Compound & Symmetry & Case & Functional & Remark & Result \\
\hline
diamond cubic Si & - & substitutional zinc dopant (ZnSi), charge 0, spin 1, about C3v symmetry, nucleus: Si with 4 Si at 2.34 to 2.36 Å, 3.81 Å from the atom with the most spin, mean of 3 alike & DD-PBE0 on HSE06 geometries & the ground state is unsure; sensitive to the k-mesh; the isotropic part lacks core polarization & isotropic hyperfine constant a(²⁹Si) -1.71 MHz; anisotropic part b of the silicon-29 hyperfine interaction (where A∥ = a + 2b) -1.23 MHz \\
hydroxylated α-cristobalite SiO$_2$(101) with 4.9 single silanols per nm² & - & reaction O-H* + SiH3(NSi2H6) → O-SiH3* + disilazane (first ligand exchange), 1.63 nm² surface cell & transition-state theory on ωB97M-V//r2SCAN+rVV10 with a CCSD(T) cluster correction & r2SCAN+rVV10 missed its lab check on barriers & lg(k/s⁻¹), adsorbed state → TS, at 300 °C 3.7; lg(k/s⁻¹), adsorbed state → TS, at 400 °C 4.8 \\
Ti in place of one Mo atom 2.4 Å below the Si-terminated Mo3Si(110) surface & - & - & rev-vdW-DF2 & this method missed its lab check on pure metals & substitutional formation energy E$_{form}$ (Ti supplied by solid titanium, Mo removed to solid molybdenum) -0.68 eV; energy of the impurity at this site relative to the same kind of site 4.1 Å deep (negative means more stable here) 0.17 eV \\
substitutional N on the O site in amorphous In-Ga-O (In:Ga = 1:2) & - & at an O site originally bonded to Ga at 1.79 Å, Ga at 1.83 Å & DFT-r2SCAN & a learned potential made the glass; not checked against measurements, and a related check on crystals missed; the RPA puts such levels lower in energy; one site in one model & E$_c$ − ε(1-/1+) 0.78 eV \\
GaInO$_4$Zn & P2/m & oxygen–indium divacancy (VO–VIn), ordered cation arrangement, most stable geometry at each charge q & DFT-HSE06 & the supercell may bias an open shell's anisotropy; not checked against measurements & change in defect formation energy at -1.5% volumetric strain under hydrostatic deformation, charge state 0 61 meV; change in defect formation energy at +1.5% volumetric strain under hydrostatic deformation, charge state 0 -85 meV; strain-induced shift in formation energy under -2% in-plane biaxial strain on (001), charge state q = 0 -220 meV; strain-induced shift in formation energy under +2% in-plane biaxial strain on (001), charge state q = 0 28 meV; formation energy change ΔE$_{form}$ of the defect in charge state 0 (uniaxial stress ∥ [100], -1% strain) -64 meV; formation energy change ΔE$_{form}$ of the defect in charge state 0 (uniaxial stress ∥ [100], +1% strain) 53 meV \\
(0001) face of 4H-SiC with every outermost silicon atom terminated by a single OH & - & etch step (*C)3Si(OH) + HF(g) → (*C)3SiF + H2O(g) (HF replacing OH), 0.98 nm² surface cell & r2SCAN+rVV10 & on the hexagonally stacked one of this polytype's two terraces & change in outward dipole moment per cell after the reaction step and removal of any gaseous product, relative to the surface before the step -0.07 e Å \\
isolated slab with 8 metal-atom layers built from bulk ferroelectric Pca21 HfO$_2$ in the (011) orientation & - & polar axis ∥ c, surface O-to-Cl exchange (2 Cl per O) at a coverage of 1 exchanged O per 37 Å² on each face & r2SCAN on r2SCAN+rVV10 geometries & not checked against measurements; includes the effect of the field from its faces' net charge; it may have no barrier to the lower form; only metastable & surface excess energy per unit area, averaged over the top and bottom surfaces and referenced to the crystal and free HCl and H$_2$O at 0 K 0.880 J/m^2; E$_{form}$ referenced to monoclinic P21/c bulk and free molecular HCl and H$_2$O at 0 K 316.7 meV per cation \\
reaction NH$_2$Cl(g) → NH$_2$(g) + Cl(g) & - & - & B2GP-PLYP-D3(BJ)//ωB97X-D3(BJ) & not checked against measurements & 0 K bond dissociation energy 2.43 eV \\
zinc-blende BN & - & zinc incorporated on the boron sublattice, charge -1, no free-carrier scattering & r2SCAN + T-matrix and Boltzmann transport & this method missed its lab check on dopants that give free carriers; the defect's scattering is probably a little low & defect concentration at which κ$_{latt}$(300 K) is 10% below its defect-free value 3.6e+18 per cm³; defect concentration at which κ$_{latt}$(300 K) is 50% below its defect-free value 6.7e+19 per cm³ \\
gas-phase dissociative ionization e⁻ + GeH3(NMe2) → GeH2(NMe2) + H⁺ + 2 e⁻ & - & - & B2GP-PLYP-D3(BJ)//ωB97X-D3(BJ) & not checked against measurements & minimum energy thermochemically required for the reaction at 0 K 16.86 eV \\
the reaction TaI5* + AlCl2* → TaI4* + AlCl2I* on Al-terminated Al3Ta(110) & - & - & harmonic transition-state theory on RPBE//rev-vdW-DF2 & - & log10 of the reverse rate constant in s⁻¹ at 300 °C, per site at unit coverages -2.0 \\
gaseous TiClBr⁺ & - & doublet, cation of: bromochlorotitanium & ωB97X-D3(BJ) & - & Ti–Cl distance 2.122 Å; Ti–Br distance 2.265 Å; angle subtended at Ti by Br and Cl 124 ° \\